First-principles data

* Y3RhAu2In3 (space group P-62m): DFT-r2SCAN unscreened plasma energy of free electrons 3.74 eV, least unscreened plasma energy over polarisations 2.79 eV, lowest plasmon 12.96 eV, sunlight absorbed by an opaque piece 47 %, daylight through a 10 nm film 25 %, width of hyperbolic range 0.00 eV